We ran PET-OMat-S (machine-learned potential) on CdHgGe2P3As [P1] and found that its average volume per atom is 24.0 Å3/atom. We ran DFT (PBEsol) on Sc4SiGe3 [Cm, monoclinic] and found that its E_f is -0.91 eV/atom. When Ta3Cu2Al4 [C2/m] is calculated with r2SCAN meta-GGA, the Ta-site bond length averaged over the 14 nearest neighbours is 2.862 Å. When CaSr2BaSb2O [I4mm, tetragonal] is calculated with DFT (PBEsol), the conduction-band effective mass is 0.19 m_e. We ran HSE06 hybrid DFT on AlIn3N3Sb [Pm, monoclinic] (at the lattice parameters of Ga3AlN3Sb) and found that its calculated E_g is 0.00 eV. We ran DFT (PBEsol) on GdNiGa4Ge2 [R-3m] and found that its net magnetization is 0.87 μB per atom. We ran DFT-LDA on Ag5ZrMg4 [P4/mmm, tetragonal] (+0.5% (110) biaxial strain) and found that its average DOS within approximately ±0.2 eV of the Fermi level is 0.485 states/eV per atom. We ran PBEsol+DMFT on RuPbO3 [P21/m, monoclinic] and found that its maximum dynamically screened moment of a d shell in the paramagnetic state is 0.018 μ_B and its highest instantaneous on-site magnetic moment of the d electrons is 1.506 μ_B. When NiInCo4 [P-6m2, hexagonal] is calculated with DFT (PBEsol), the c44 is 83.33 GPa, the Voigt-Reuss-Hill Poisson ratio ν_VRH is 0.307, the speed of sound (longitudinal, polycrystalline) is 5.538 km/s, the shear sound speed (polycrystalline) is 2.922 km/s and the Debye temperature (elastic) is 422.5 K. When Ba2MgUO6 [Fm-3m] (+2% biaxial strain in the (111) plane) is calculated with r2SCAN meta-GGA, the calculated E_g is 2.26 eV. When NbTiN [P4/nmm, tetragonal] (at the lattice parameters of ZrNbN) is calculated with r2SCAN meta-GGA, the calculated E_g is 0.00 eV. When ZnCdCa2O2S2 [P3m1, trigonal] is calculated with HSE06+BSE, the BSE refractive index at 589 nm is 2.420. When BAl6P6Sb [R3m, rhombohedral] is calculated with AM05, the average DOS within approximately ±0.4 eV of the Fermi level is 0.098 states/eV per atom. We ran DFT-LDA on Cs2CeCl6 [Fm-3m] (remark: doubtful) and found that its direction-averaged hole mass m_h (harmonic mean) is 2.137 m_e. When CZTS (Cu2ZnSnS4) [Ama2, orthorhombic] (under uniaxial strain of +0.8% in the [100] direction) is calculated with DFT (PBEsol), the calculated E_g is 0.00 eV. We ran MS-PBEl on h-tungsten trioxide [P6/mmm, hexagonal] (+2% (11-20) biaxial strain) and found that its conduction-band effective mass is 0.26 m_e. In experiments on unstrained WO3 (P21/c), the electron mass is 0.9 m_e (298 K, approximate value). We ran DFT (PBEsol) on AuCuSc4Hf2 [Pmmm, orthorhombic] and found that its average volume per atom is 20.0 Å3/atom. We ran DFT (PBEsol) on RuUB4 [Cmmm, orthorhombic] (under uniaxial strain of +1% in the [001] direction) and found that its calculated E_g is 0.00 eV. When CoTa8 [I4/mmm, tetragonal] (-3% (001) biaxial strain) is calculated with r2SCAN meta-GGA, the a-axis length is 9.343 Å, the unit-cell parameter c is 3.430 Å, the density ρ is 16.71 g cm⁻³, the mean nearest-neighbour (NN) spacing is 2.755 Å, the shortest Co–X distance (X in the first shell) is 2.737 Å and the d_max from Co to its first coordination shell is 2.737 Å. When Ni2ZrMgSb2 [R3m, rhombohedral] is calculated with r2SCAN meta-GGA, the average volume per atom is 18.7 Å3/atom. We ran evGW0@r2SCAN on LiBGeS4 [I-4, tetragonal] (I-4 ordering, 100% unlike pairs) and found that its calculated E_g is 4.43 eV. When Mo4SSe6Te [Cm, monoclinic] is calculated with r2SCAN+D3(BJ), the direction-averaged hole mass m_h (harmonic mean) is 1.018 m_e. We ran r2SCAN meta-GGA on MoSiGe [P3212] (-0.75% biaxial strain in the (11-20) plane) and found that its a-axis length is 4.673 Å, its unit-cell parameter c is 6.629 Å, its density ρ is 7.770 g cm⁻³, its mean nearest-neighbour (NN) spacing is 2.584 Å, its shortest Ge–X distance (X in the first shell) is 2.580 Å and its d_max from Ge to its first coordination shell is 2.752 Å. We ran DFT (PBEsol) on WRuIr2O8 [Cmm2] and found that its E_f is -1.24 eV/atom.